Calculated properties

Calculations on ZrTi2N3 (Cmcm) with GGA-PBE (remark: doubtful: it includes the strain energy of another functional's geometry) yield a relative energy E_rel (reference: I4/mmm ordering) of 3.617 meV per atom.